Compound; Space group; Case; Functional; Remark; Result
Ru3RhPt2; #156; (11-20) slab, film thickness 6.8 Å; HSE06; -; DOS near EF (about ±0.2 eV) 0.812 states/eV per atom
Hf2FeCu; #225; -; HSE06; -; "DOS near EF (about ±0.2 eV) 0.555 states/eV per atom; spin polarisation in the vicinity of the Fermi level -14.75 %; maximum local spin moment 2.023 μB"
MgPd7Sb2As2; #12; (001) slab, film thickness 15.0 Å; r2SCAN+SOC; -; DOS near EF (about ±0.2 eV) 0.458 states/eV per atom
TaMo6; I4/mmm; -; HISS; -; DOS near EF (about ±0.2 eV) 0.292 states/eV per atom
Au4GaSnSb2; #139; (100) slab, film thickness 5.6 Å; PBEsol; doubtful; DOS near EF (about ±0.2 eV) 0.543 states/eV per atom
Zr3Mn2Zn; #123; (110) slab, film thickness 9.0 Å; MS1; -; "DOS near EF (about ±0.2 eV) 0.885 states/eV per atom; spin polarisation in the vicinity of the Fermi level -45.63 %; maximum local spin moment 3.121 μB"
Ni2In-type FeNiGe; -; (10-10) slab, film thickness 10.4 Å; PBEsol; not the ground state; "DOS near EF (about ±0.2 eV) 0.901 states/eV per atom; spin polarisation in the vicinity of the Fermi level -46.27 %; maximum local spin moment 2.408 μB"
BaZnSn2; #63; (001) slab, film thickness 4.7 Å; r2SCAN; -; DOS near EF (about ±0.2 eV) 0.401 states/eV per atom
Pt4CuGa; #12; (100) slab, film thickness 16.5 Å; optPBE-vdW; -; DOS near EF (about ±0.2 eV) 0.639 states/eV per atom
NbNi2Al3; #123; -; WC; -; "DOS near EF (about ±0.2 eV) 0.403 states/eV per atom; VRH shear modulus G 81.01 GPa; Young's modulus (Voigt–Reuss–Hill average) 208.6 GPa; elastic stiffness constant C11 249.0 GPa; elastic stiffness constant C12 109.2 GPa; elastic stiffness constant C13 136.6 GPa"
Hf3Cu4Si2; #189; (10-10) slab, film thickness 21.6 Å; HSE03; -; DOS near EF (about ±0.2 eV) 0.336 states/eV per atom
Zr3GaO; Cmcm; (100) surface, 6.9 Å film; HISS; -; DOS near EF (about ±0.2 eV) 0.493 states/eV per atom
V4Ru3Co; #123; (110) slab, film thickness 6.3 Å; PBEsol; -; "DOS near EF (about ±0.2 eV) 1.038 states/eV per atom; spin polarisation in the vicinity of the Fermi level 9.22 %; maximum local spin moment 1.012 μB"
MgZr3; #59; (001) slab, film thickness 11.0 Å; r2SCAN; -; DOS near EF (about ±0.2 eV) 0.872 states/eV per atom
NiSi (nickel monosilicide); #12; -; PBEsol; -; "DOS near EF (about ±0.2 eV) 0.295 states/eV per atom; average vF 6.602 10⁵ m/s"
Zr2PdAl; -; (110) slab, roughly 11 Å in thickness, outermost Al sites occupied by In; TM; -; DOS near EF (about ±0.2 eV) 0.727 states/eV per atom
LaIrGeN; #129; -; HSE06; -; DOS near EF (about ±0.2 eV) 0.212 states/eV per atom
BaCaAu2; #123; (110) slab, film thickness 10.6 Å; r2SCAN; doubtful; DOS near EF (about ±0.2 eV) 0.674 states/eV per atom
La3RhAl3Ge2; #189; (10-10) slab, film thickness 18.7 Å; r2SCAN+D3(BJ)-ATM+SOC; -; DOS near EF (about ±0.2 eV) 0.432 states/eV per atom
NiAu2In; #139; (100) slab, film thickness 4.0 Å; HISS; -; DOS near EF (about ±0.2 eV) 0.416 states/eV per atom
CoPt3; #166; (11-20) slab, film thickness 5.4 Å; HSE12s; -; "DOS near EF (about ±0.2 eV) 0.350 states/eV per atom; spin polarisation in the vicinity of the Fermi level -48.80 %; maximum local spin moment 2.616 μB"
BaPt4B4; #87; -; PBEsol; -; "DOS near EF (about ±0.2 eV) 0.204 states/eV per atom; VRH shear modulus G 48.34 GPa; Young's modulus (Voigt–Reuss–Hill average) 133.4 GPa; elastic stiffness constant C11 287.5 GPa; elastic stiffness constant C12 141.9 GPa; elastic stiffness constant C13 147.6 GPa"
Ca2Sn2AsP; -; (110) film, about 12 Å thick, with Ba for the outermost Ca; BEEF-vdW; -; DOS near EF (about ±0.2 eV) 0.271 states/eV per atom
RuFeIrSi; #216; -; r2SCAN+rVV10; -; "DOS near EF (about ±0.2 eV) 0.529 states/eV per atom; average vF 2.762 10⁵ m/s; spin polarisation in the vicinity of the Fermi level -65.21 %; maximum local spin moment 3.330 μB"